Q: What does PBEsol give for BaPdZn [P63/mmc]?
A: The net spin moment is 0.00 μB/atom.